DFT results

formula & space group & case & method & remark & result \\
\hline
a C dangling bond (backed by three Si, a C adatom over a second-layer C) near the interface of nitrided SiO2 on the polar faces of 4H-SiC & - & 0.5 Å into the amorphous SiO2 from interface 1, the Si face, (0001), of 4H-SiC against nitrided SiO2, total charge +1, reaction: C-H + H on an anion → bare C + H2 & HSE06 + transition-state theory with a kT/h prefactor & one path at one site in one model; the bonds that change differ from those named; an end point may not be fully relaxed; more than one step, with one saddle converged; this method missed its lab check & log10 of the zero-point-corrected reverse rate per second (at 125 °C) 0.8; log10 of the zero-point-corrected reverse rate per second (at 400 °C) 6.0 \\
monoclinic IGZO (InGaZnO₄) & P2/m & Co-on-Ga substitution (Co_Ga), Ga and Zn ordered in rows, charge +1, spin 3/2, about Cs symmetry, nucleus: O with 1 Co at 1.84 Å and 3 In at 2.31 to 2.32 Å, 1.84 Å from the atom with the most spin & HSE06 & the ground state is unsure & net p spin on the atom (in its PAW sphere) -0.051 electrons \\
bare (111)-oriented rhodium surface & - & S atom (bonded to H and C, and to 2 Rh of the surface) of intact adsorbed EtSH, surface concentration Γ = 1.01 nm⁻² & RPBE ΔSCF on r2SCAN+rVV10 geometries & not checked against measurements; at best metastable, as a reacted form is lower & core-level S 2p3/2 binding-energy shift (relative to S bonded to H and C in gaseous EtSH, after adding the adsorbate-free surface's work function) -0.16 eV \\
the gas-phase dissociative ionization e⁻ + SiCl2(PH3) → SiCl2⁺ + PH3 + 2 e⁻ & - & - & CCSD(T)//ωB97X-D3(BJ) & not checked against measurements & thermochemical threshold energy at 0 K 9.89 eV \\
slab model of the orthorhombic Pca21 Hf₀.₅Zr₀.₅O₂ (001) surface (free-standing, 6 cation layers) & - & 2 H₂O adsorbed per side and 1 H⁺ moved to the negative side from the positive side for every 26 Å², alternately stacked Hf and Zr planes, polar direction parallel to c & HSE06 on r2SCAN+rVV10 geometries & not checked against measurements; sensitive to the arrangement of H; the k-mesh can miss a band edge & ionisation energy (polarization's positive face) 6.74 eV; ionisation energy (polarization's negative face) 6.08 eV; electron affinity (polarization's positive face) 1.34 eV; electron affinity (polarization's negative face) 0.68 eV; theoretical band gap (counting any surface states) 5.40 eV \\
the aqueous conversion of [Cu(H2P2O7)(H2O)5] (octahedral, doublet, ligand bound by 1 phosphoryl O, protonated at phosphoryl O ×2) to [Cu(H2P2O7)(H2O)4] (square pyramidal, doublet, ligand bound by 1 phosphoryl O, protonated at phosphoryl O ×2) & - & balanced by liquid water; ligand, in any protonation state: pyrophosphate & r2SCAN-D4/SMD//B3LYP-D4 with no outer waters & not checked against measurements & standard Gibbs energy change at 25 °C -0.2 kJ/mol \\
4H-silicon carbide & P6₃mc & C vacancy defect neighboring a C vacancy defect (v_C–v_C), kk configuration on C sites, total magnetic moment 1 μ_B for q = -1 and 0 μ_B for q = -2 & HISS & such values missed their lab check & emission width at 0 K (hole capture at charge -2) 0.37 eV \\
alpha-Al2O3 & R-3c & Ag on Al's site, charge -2, atom: Al with 6 O at 1.87 to 1.95 Å, 3.0 Å from the defect & HSE06 ΔSCF on r2SCAN geometries & such values missed their lab check, which had only other elements & core-level Al 2p binding-energy shift (relative to the perfect crystal) -1.20 eV \\
aqueous [SiF2(OH)2] & - & tetrahedral, singlet & ωB97M-V/SMD//B3LYP-D4 with no outer waters & - & HOMO energy -12.434 eV; LUMO energy (may be a diffuse state) 0.574 eV; continuum solvation energy -36.4 kJ/mol; dipole moment 0.38 D \\
vacancy-compensated Cd-doped Pca2₁ Hf₀.₅Zr₀.₅O₂, Cd on 6.25% of cation sites and vacancies on 3.12% of O sites & - & zero pressure, one Hf₁₅Zr₁₅Cd₂O₆₂ SQS & PBEsol & not checked against measurements & Hill bulk modulus 202 GPa; Hill shear modulus 93 GPa \\
atomic F adsorbed on Si-terminated tetragonal MoSi2(112) precovered with 12.1 F per nm² & - & A = 1.24 nm² & r2SCAN+rVV10//rev-vdW-DF2 & the same calculation in rev-vdW-DF2 missed its lab check on clean surfaces; the surface itself rearranges; the layer rearranges into a higher form than its reference, and a lower one may exist; may include a further rebuilding of the surface & adsorption energy (negative if bound) -4.61 eV; change in adsorption energy from the clean surface (positive if weaker) 0.94 eV \\
Si(001) 2×1 surface, H-terminated away from the reaction site, with one Sn atom immediately beneath the site & - & reaction Cl* + H* → HCl(g) (recombinative desorption) at neighbouring atoms of two dimers in one row (Si-Cl and Si-H), surface supercell of 2.36 nm² & HSE06-D3(BJ)//r2SCAN+rVV10 & not checked against measurements & reaction energy (to the separated products) 3.14 eV; reaction energy (to the adsorbed products, before desorption) 2.83 eV; desorption energy of the gaseous product 0.30 eV \\
the transition state of the gas-phase reaction MoOCl4 + Si(NH2)(OSiH3)3 → MoO(NH2)Cl3 + SiCl(OSiH3)3 & - & singlet path; second reactant: a molecular model of an amino group on oxide; surface modeled: silicon oxynitride & ωB97X-D3(BJ) & - & magnitude of the imaginary frequency 49 cm-1; total Hirshfeld charge on the first reactant's atoms 0.12 e \\
alpha-quartz silica & P3₂21 & Ge-on-Si substitution neighboring a B-on-Si substitution (Ge_Si–B_Si), charge +1, spin 1, about C1 symmetry, nucleus: Si with 4 O at 1.59 to 1.69 Å, 1.69 Å from the atom with the most spin & DD-PBE0 on HSE06 geometries & HSE06, which gave the structure, may spread the hole too far; the isotropic part lacks core polarization & isotropic ²⁹Si hyperfine coupling a 12.4 MHz; axial ²⁹Si hyperfine coupling b (A∥ = a + 2b) -0.40 MHz \\
CH₃C(CH₃)N* → CH₃C(CH₂)N* + H* step on an Al₃Ta(110) slab & - & - & non-spin-polarized r2SCAN+rVV10//rev-vdW-DF2 & the same calculation in rev-vdW-DF2 missed its lab check; these minima needn't be the lowest & forward barrier from the local minimum just before the transition state 1.177 eV; reverse barrier from the local minimum just after the transition state 0.411 eV \\
bare Co(0001) & - & reaction [C2H3O2]* + Ru(tmm)(CO)3 → [C2H3O2]Ru(tmm)(CO)2* + CO (Ru(tmm)(CO)3 = tricarbonyl(trimethylenemethane)ruthenium) at a full inhibitor layer of acetic acid (bound by AcOH → C2H3O2* + ½ H2; 6.8 per nm²), 1.47 nm² cell & rev-vdW-DF2//r2SCAN+rVV10 & not checked against measurements; the separated products may be too high & reaction energy (from the separated reactants to the separated products) 1.08 eV \\